First-principles data

Within one-shot HSE06 on r²SCAN+rVV10 orbitals and geometries, a slab model of the orthorhombic Pca21 Hf0.5Zr0.5O2 (101) surface (free-standing, 6 cation layers) (polarization along the c axis, alternating Hf/Zr layers, per 37 Å² surface cell: 3 adsorbed H2O per side, 1 H⁺ moved from the positive to the negative side) (remark: not checked against measurements; sensitive to the arrangement of H; the k-mesh can miss a band edge) is found to have an ionisation energy E_I on the P+ side of 7.61 eV, an ionization potential of the negatively polarized surface of 6.36 eV, an EA (positive polar face) of 2.05 eV, an electron affinity χ of the negatively poled surface of 0.79 eV and a calculated energy band gap (counting any surface states) of 5.57 eV. Within r²SCAN+rVV10, a slab model of the orthorhombic Pca21 HfO2 (101) surface (free-standing, 8 cation layers) (polarization along c, 2 F⁻ adsorbed on the positive surface and 2 O replaced by F on the negative surface per 36 Å² cell) (remark: not checked against measurements; it may have no barrier to the lower form; only metastable; the k-mesh can miss a band edge) is found to have an ionisation energy E_I on the P+ side of 7.07 eV, an ionization potential of the negatively polarized surface of 6.61 eV, an EA (positive polar face) of 3.40 eV, an electron affinity χ of the negatively poled surface of 2.93 eV and a calculated energy band gap (counting any surface states) of 3.68 eV. a slab model of the orthorhombic Pca21 ZrO2 (011) surface (free-standing, 4 cation layers) (polarization along c, 1 F⁻ adsorbed on the positive surface and 1 O replaced by F on the negative surface per 38 Å² cell) was studied in one-shot HSE06 on r²SCAN+rVV10 orbitals and geometries (remark: this method missed its lab check; the k-mesh can miss a band edge), where its ionisation energy I from bulk E_v at the surface with positive bound charge equals 9.18 eV and its bulk-based ionization potential (IP) of the negative polar face equals 7.38 eV. Within one-shot HSE06 on r²SCAN+rVV10 orbitals and geometries, the 5-cation-layer α-Al2O3(11-20) slab (corundum, R-3c) in vacuum (hkl relative to a 4.8 Å × 4.8 Å × 13.0 Å cell, unpassivated) (remark: not checked against measurements; the k-mesh can miss a band edge) is found to have an IP (average of both sides) of 8.11 eV, an average electron affinity (EA) of the top and bottom surfaces of 3.07 eV and a calculated energy band gap (counting any surface states) of 5.04 eV. Within r²SCAN+rVV10, a free-standing (100) film of 6 cation layers cut from brookite (Pbca) TiO2 (indexed on a 9.2 × 5.4 × 5.1 Å cell, with 4 H2O taken up on each face per 28 Å² cell) (remark: the same calculation in HSE06 missed its lab check; some molecules are loosely bound and turn easily; sensitive to the arrangement of H; the k-mesh can miss a band edge) is found to have an ionisation energy I from bulk E_v (mean of top and bottom faces) of 6.62 eV. Within one-shot HSE06 on r²SCAN+rVV10 orbitals and geometries, a free-standing (110) film of 8 cation layers cut from cubic (fluorite, Fm-3m) CeO2 (with 2 × (O added as a peroxide) on each face per 42 Å² cell) (remark: this method missed its lab check; the k-mesh can miss a band edge) is found to have an ionisation energy I from bulk E_v (mean of top and bottom faces) of 7.34 eV. an unsupported 6-cation-layer HfO2 (001) slab cleaved from the monoclinic P21/c phase (2×1 cell, bare, doped with 1 Ti for Hf per 53 Å² cell, dopants in the middle layers) was studied in one-shot HSE06 on r²SCAN+rVV10 orbitals and geometries (remark: not checked against measurements; the k-mesh can miss a band edge), where its IP (average of both sides) equals 8.16 eV, its average electron affinity (EA) of the top and bottom surfaces equals 3.38 eV and its calculated energy band gap (counting any surface states) equals 4.78 eV.